Formula & Space group & System & Functional & Density of states within about 0.2 eV of the Fermi level [states/eV per atom] & Energy relative to the unstrained cell [meV/atom] & Mean in-plane stress, positive in tension [GPa] \\
\hline
Ti2ZrCN2 & I4/mmm & (110) biaxial strain, ε = -4.5% & DFT-PBEsol & 0.344 & 102.6 & -38.66 \\